{"compound": "Al4 Nd3 O12 Y1", "space_group": "R-3c, no. 167", "system": "temperature: 1000", "method": "self-consistent phonons (a learned potential corrected by r2SCAN, on DFT's structure as the potential relaxed it when warm)", "static frequency of the softest supercell mode at 1000 K from SCPH with an r2SCAN-corrected MLIP [1/cm]": 53, "static ω of the softest cell-doubling phonon (T = 1000 K, SCPH, r²SCAN-corrected ML potential) [1/cm]": 71, "static SCPH frequency of the lowest zone-center optical mode at 1000 K using an r2SCAN-corrected MLIP [1/cm]": 53, "degree of anharmonicity at 1000 K with zero-point vibrations included (SCPH, ML potential corrected to r2SCAN)": 0.33, "equilibrium volume at 1000 K (SCPH, r2SCAN-corrected MLIP) [A^3/atom]": 10.82, "vibrational free energy at 1000 K from SCPH with an r2SCAN-corrected potential [meV per atom]": -182.8}